compound; space group; case; method; remark; result
K2ThSnSe4; #10; Th_K^0 defect (site 2 of 2), calculated in a cell of 32 atoms; r²SCANh; doubtful; "total spin moment ms of the cell 1 μB; maximum atom-resolved spin moment 0.254 μB"
La3NbO7; #20; Sr_La defect (6-fold site), x_Sr = 16.7%; LDA; -; "total spin moment ms of the cell 0.962 μB; maximum atom-resolved spin moment 0.132 μB"
LaNbO4; I41/a; Re substituting for Nb, 1 in 8; r²SCAN+rVV10; -; "total spin moment ms of the cell 2 μB; maximum atom-resolved spin moment 0.930 μB"
SrIrZnO5; #15; V_Zn^0 defect, calculated in a cell of 32 atoms; HSEsol; -; "total spin moment ms of the cell 10 μB; maximum atom-resolved spin moment 1.011 μB"
Mg2Cd3ZnS6; #156; In_Cd defect (site 1 of 3), 1/12 substitution; PBEsol; doubtful: the moment doesn't fit the electron count, so bands are partly filled on this k-mesh; "total spin moment ms of the cell 0.556 μB; maximum atom-resolved spin moment 0.103 μB"
ScAlO3 perovskite; -; Hf_Al defect, 1/8 substitution; PBEsol; -; total spin moment ms of the cell 1 μB
Rb2K4SbBi; #187; Sr_Rb defect (next to 3 Bi and 6 K), x_Sr = 12.5%; PBEsol; doubtful: the moment doesn't fit the electron count, so bands are partly filled on this k-mesh; "total spin moment ms of the cell 0.750 μB; maximum atom-resolved spin moment 0.030 μB"
InAl5As5Sb; #8; V_Al^0 defect (site 4 of 5), calculated in a cell of 36 atoms; revTPSS; doubtful; "total spin moment ms of the cell 0.250 μB; maximum atom-resolved spin moment 0.047 μB"
Cs2VF4; I4/mmm; S substituting for F (next to 1 V), 1 in 20; r²SCAN+rVV10; not the ground state; total spin moment ms of the cell 14 μB
3C-AlN; -; Te_Al defect, 1/27 substitution; TM; doubtful; "total spin moment ms of the cell 0.331 μB; maximum atom-resolved spin moment 0.045 μB"
BaNiO3; #186; Ta_Ni defect, 1/6 substitution; PBEsol; -; "total spin moment ms of the cell 1 μB; maximum atom-resolved spin moment 0.623 μB"
Zn3AsBr2I; #6; V_Zn^0 defect (next to 1 As and 3 Br), calculated in a cell of 28 atoms; PBEsol; doubtful: the moment doesn't fit the electron count, so bands are partly filled on this k-mesh; "total spin moment ms of the cell 1.345 μB; maximum atom-resolved spin moment 0.440 μB"
CuZn2P2O8; P-1; neutral O vacancy (site 3 of 4), 26-atom cell; r²SCAN+D4; -; "total spin moment ms of the cell 2 μB; maximum atom-resolved spin moment 0.696 μB"
Ca6ZrSe8; Fm-3m; neutral Se vacancy (6-fold site), 30-atom cell; r²SCAN; -; "total spin moment ms of the cell 0.000 μB; maximum atom-resolved spin moment 0.000 μB"
TaNb4V2N7; #187; C_N defect (site 2 of 4), x_C = 3.57%; r²SCAN+rVV10; doubtful; "total spin moment ms of the cell 0.300 μB; maximum atom-resolved spin moment 0.020 μB"
Pt3Cu5; R-3m; Co substituting for Pt, 1 in 12; PBEsol; doubtful; total spin moment ms of the cell 1.938 μB
In6Ga2As7Sb; #8; Sb_In^0 defect (site 3 of 6), calculated in a cell of 48 atoms; r²SCAN; doubtful; "total spin moment ms of the cell 0.444 μB; maximum atom-resolved spin moment 0.062 μB"
Cd3Zn4O7; #160; V_Zn^0 defect (site 3 of 4), calculated in a cell of 42 atoms; PBEsol; doubtful: the moment doesn't fit the electron count, so bands are partly filled on this k-mesh; "total spin moment ms of the cell 1.837 μB; maximum atom-resolved spin moment 0.302 μB"
AgNi2AsO6; #146; Pb_Ag defect, 1/4 substitution; SOGGA; -; "total spin moment ms of the cell 8.919 μB; maximum atom-resolved spin moment 1.540 μB"
In2Al2P3As; #156; V_Al^0 defect (next to 1 As and 3 P), calculated in a cell of 32 atoms; r²SCAN+D4; doubtful: the moment doesn't fit the electron count, so bands are partly filled on this k-mesh; "total spin moment ms of the cell 1.554 μB; maximum atom-resolved spin moment 0.293 μB"
Fr3LuF6; #87; V_Fr^0 defect (8-fold site), calculated in a cell of 30 atoms; r²SCAN+D3(BJ); -; "total spin moment ms of the cell 1 μB; maximum atom-resolved spin moment 0.153 μB"
Al8P7As; #38; V_P^0 defect (site 2 of 5), calculated in a cell of 32 atoms; PBEsol; doubtful; total spin moment ms of the cell 1 μB
CdInGaO4; Cm; neutral Cd vacancy, 28-atom cell; BEEF-vdW; -; "total spin moment ms of the cell 2.001 μB; maximum atom-resolved spin moment 0.298 μB"
MgGa2SnN4; #121; vanadium substituting for tin, 1/4 substitution; r²SCAN; doubtful; total spin moment ms of the cell 0.998 μB
wurtzite GaN; #186; Mo_Ga defect, 1/18 substitution; SCAN+rVV10; doubtful: the moment doesn't fit the electron count, so bands are partly filled on this k-mesh; "total spin moment ms of the cell 1.518 μB; maximum atom-resolved spin moment 1.250 μB"
Cu3N; Pm-3m; Ir substituting for Cu, 1 in 24; optB86b-vdW; doubtful; "total spin moment ms of the cell 0.052 μB; maximum atom-resolved spin moment 0.026 μB"
elpasolite Cs2NaUCl6; -; Br_Cl defect, 1/18 substitution; PBEsol; -; "total spin moment ms of the cell 9 μB; maximum atom-resolved spin moment 2.619 μB"
hexagonal Ga2S3; -; Pb_Ga defect (site 2 of 2), 1/12 substitution; r²SCAN+rVV10; -; "total spin moment ms of the cell 1 μB; maximum atom-resolved spin moment 0.245 μB"
ZnMoO4; C2/m; F substituting for O (site 3 of 5), 1 in 16; BEEF-vdW; -; "total spin moment ms of the cell 1 μB; maximum atom-resolved spin moment 0.668 μB"
RbNaMg2Bi2; #99; Li_Mg defect, 1/8 substitution; MGGAC; doubtful; "total spin moment ms of the cell 0.325 μB; maximum atom-resolved spin moment 0.057 μB"
KMnCl3; #140; Br_Cl defect (2-fold site), 1/24 substitution; LDA+U; -; "total spin moment ms of the cell 0.000 μB; maximum atom-resolved spin moment 4.565 μB"
IrCoPbO6; #149; O_i^0 defect, calculated in a cell of 27 atoms; HISS; doubtful: the cells may be in different spin or electronic states, so their differences needn't come from the stated change; total spin moment ms of the cell 6.258 μB